Simulation summary

Bi incorporated on the Te sublattice (Bi_Te) (site 2 of 4) in ordered W0.5Mo0.5SeTe (P3m1) (1/12 substitution) was studied in r2SCAN0, where its largest single-site spin moment (m_max) equals 0.192 μ_B.

In incorporated on the Ti sublattice (In_Ti) in cubic TiAl3 (1/8 substitution) was studied in LDA, where its mean density of states in a window of roughly ±0.4 eV centred on EF equals 0.552 states/eV per atom.

Within r²SCAN, a neutral interstitial H atom (H_i) in MgCdZnSe3 (P6_3mc) (36-atom supercell) is found to have a max. displacement of host atoms of 0.316 angstrom.

Ge substituting for Cr in NiCr2Te4 (I41/amd) (1 in 8) was studied in v2-sregTM, where its mean density of states in a window of roughly ±0.4 eV centred on EF equals 0.520 states/eV per atom, its spin polarization near the Fermi level equals 22.20 %, its total magnetic moment per cell equals 16.43 μ_B and its largest single-site spin moment (m_max) equals 2.875 μ_B.

Within GGA-PBEsol, a neutral Mo monovacancy (V_Mo) in MoPd6Zn (P4/mmm) (32-atom supercell) is found to have a mean density of states in a window of roughly ±0.4 eV centred on EF of 0.784 states/eV per atom.

the CoCrP2(010) surface (P2_1/m) (6.1-Å-thick slab) was studied in GGA-PBEsol, where its mean density of states in a window of roughly ±0.2 eV centred on EF equals 0.864 states/eV per atom, its spin polarization near the Fermi level equals 11.43 % and its largest single-site spin moment (m_max) equals 1.443 μ_B.

The (100) surface of VFePt2 (Pmmn) (8.6 Å film) was studied in BEEF-vdW (remark: doubtful), where its mean density of states in a window of roughly ±0.2 eV centred on EF equals 0.743 states/eV per atom, its spin polarization near the Fermi level equals -49.59 % and its largest single-site spin moment (m_max) equals 2.877 μ_B.

Cu21Si2Ge (Immm) was studied in vdW-DF2 (remark: doubtful: it includes the strain energy of another functional's geometry), where its energy of mixing ΔE_mix (reference states: Cu7Si and Cu7Ge, both in space group Fm-3m) equals -0.535 meV atom⁻¹.

Within HSE, ordered PbMg0.5Cd0.5SnSe3 (C2) is found to have an average distance from Cd to its 6 nearest neighbors of 2.930 angstrom and an average distance from Mg to its 6 nearest neighbors of 2.814 angstrom.

Within GGA-PBEsol, the (311) surface of NbIr3 (Pm-3m) (5.9 Å film) is found to have a work function Φ of 4.7 eV.

A nanosheet of ordered MgBr0.5I1.5 (Pm) (1-layer-thick film) was studied in HSEsol (remark: doubtful), where its CBM effective mass equals 0.39 m₀.

Within OFR2, Pb incorporated on the Nb sublattice (Pb_Nb) in Nb3Au (Pm-3n) (1/24 substitution) is found to have a mean density of states in a window of roughly ±0.4 eV centred on EF of 1.075 states/eV per atom.